First-principles data

ordered In0.75Ga0.25As in No. 156, silicon on the gallium site (SiGa), site fraction 1/4 | r2SCAN | a: 4.248 Å | cell parameter along the c axis: 13.88 Å | avg. dopant–NN distance (4 neighbors): 2.471 Å | volumetric strain based on volume per atom: 0.084 %
BaNb2O6 in No. 12, (010) surface, 7.8 Å slab | PBEsol | ionization potential (IP): 6.24 eV
Sn2Ge3Se4Te in Cm, neutral Sn vacancy (next to 5 Se and 1 Te), 30-atom cell | PBEsol | mean outward NN displacement Δr around the defect: 0.001 Å | largest host-atom relaxation distance: 0.209 Å
Y3PdAg2 in No. 164, (11-20) surface, 5.0 Å slab | HSEsol | work function: 3.12 eV